DFT results

Crystal, Space group, Theory, Result
Sc3InSe4, Cmmm, r2SCAN+rVV10, atomic volume 22.3 A^3/atom
rhombohedral Ba2NiSeO6, "R-3m, No. 166", r2SCAN+U, modulus of rigidity 51 GPa; Young's modulus 132 GPa